DFT results

With r²SCAN, we obtain for As substituting for Si at the Ag(111)/Si(111) interface (1.95 × 10¹⁴ atoms per square centimeter) (remark: the reference site may not be converged; an idealized interface; this method failed its lab check) a solute segregation energy ΔE_seg referenced to a bulk-like site in Si of -0.96 eV.
Calculations on Sb substituting for Ge at the Al(001)/Ge(001) interface (1.55 × 10¹⁴ atoms per square centimeter) with HSE06 (remark: the reference site may not be converged; an idealized interface; the same calculation in r2SCAN failed its lab check) yield a solute segregation energy ΔE_seg referenced to a bulk-like site in Ge of -0.94 eV.
Calculations on Se_Si at the NiSi2(110)/Si(110) interface (1.59 × 10¹⁴ atoms per square centimeter) with r²SCAN (remark: an idealized interface; this method failed its lab check) yield a solute segregation energy ΔE_seg referenced to a bulk-like site in Si of -1.18 eV, an E_seg (relative to bulk NiSi2) of -1.22 eV, an E(impurity in NiSi2) − E(impurity in Si) of 0.05 eV and a change in n-type Schottky barrier height (doped − undoped) of -0.11 eV.
With HSE06, we obtain for nitrogen replacing silicon at the interface between CoSi2(001) and Si(001), with half a layer of cobalt (1.69 × 10¹⁴ atoms per square centimeter) (remark: another sort of site lies lower; the contact is strongly strained; a lone dopant may differ; an idealized interface; the same calculation in r2SCAN failed its lab check) a solute segregation energy ΔE_seg referenced to a bulk-like site in Si of -1.09 eV, an E_seg (relative to bulk CoSi2) of -3.12 eV and an E(impurity in CoSi2) − E(impurity in Si) of 2.03 eV.
With r²SCAN, we obtain for La dopant on the interfacial Ti site of the TiSi(010)/Si(110) contact (0.8 × 10¹⁴ atoms per square centimeter) (remark: the contact is strongly strained; an idealized interface; this method failed its lab check) an E_seg (relative to bulk TiSi) of -3.50 eV.
Calculations on interstitial F at the Al0.25Ga0.75As/GaAs(001) interface (0.78 × 10¹⁴ atoms per square centimeter) with r²SCAN yield an E_seg (relative to bulk GaAs) of -0.57 eV and an E_seg (relative to bulk Al0.25Ga0.75As) of -0.04 eV.
Calculations on sulfur substituted for germanium or silicon at the interface of Ge grown on Si(110) (0.8 × 10¹⁴ atoms per square centimeter) with r²SCAN yield a solute segregation energy ΔE_seg referenced to a bulk-like site in Si of -0.18 eV and a solute segregation energy ΔE_seg referenced to a bulk-like site in Ge of 0.07 eV.
With r²SCAN, we obtain for PtSi(110)/Si0.5Ge0.5(111) interface with interstitial F (1.25 × 10¹⁴ atoms per square centimeter) (remark: another sort of site lies lower; a lone dopant may differ; an idealized interface; this method failed its lab check) an E_seg (relative to bulk Si0.5Ge0.5) of -1.38 eV, an E_seg (relative to bulk PtSi) of -2.45 eV and a partition energy E_part (in PtSi − in Si0.5Ge0.5) of 1.07 eV.
With r²SCAN, we obtain for Ga-for-Si substitution at the TiSi2(010)/Si(001) interface, TiSi2 in the C54 phase (1.35 × 10¹⁴ atoms per square centimeter) (remark: the contact is strongly strained; the reference site may not be converged; an idealized interface; this method failed its lab check) a solute segregation energy ΔE_seg referenced to a bulk-like site in Si of -1.18 eV, a segregation energy from bulk C54-TiSi2 of -0.77 eV and a ΔE_part (C54-TiSi2 − Si) of -0.41 eV.
With r²SCAN, we obtain for Si→N substitution at the Y3Si5(0001)/Si(111) junction interface (0.65 × 10¹⁴ atoms per square centimeter) (remark: another sort of site lies lower; an idealized interface; this method failed its lab check) a solute segregation energy ΔE_seg referenced to a bulk-like site in Si of -1.94 eV, an E_seg (relative to bulk Y3Si5) of -0.99 eV and a change in n-type Schottky barrier height (doped − undoped) of -0.01 eV.
Calculations on N in place of As at the interface of In0.5Al0.5As on In0.5Ga0.5As(001) (1.44×10¹⁴ per cm²) with r²SCAN yield an E_seg (relative to bulk In0.5Ga0.5As) of -0.67 eV, an E_seg (relative to bulk In0.5Al0.5As) of -0.02 eV, a partition energy E_part (in In0.5Al0.5As − in In0.5Ga0.5As) of -0.65 eV and a change in the band discontinuities ΔE_v and ΔE_c (In0.5Al0.5As minus In0.5Ga0.5As) of 0.02 eV.
Calculations on Pt-for-Ni substitution at the NiSi2/Si interface, NiSi2(110) ∥ Si(110) (0.8 × 10¹⁴ atoms per square centimeter) with r²SCAN (remark: another sort of site lies lower; an idealized interface; this method failed its lab check) yield an E_seg (relative to bulk NiSi2) of -0.32 eV and a change in n-type Schottky barrier height (doped − undoped) of 0.00 eV.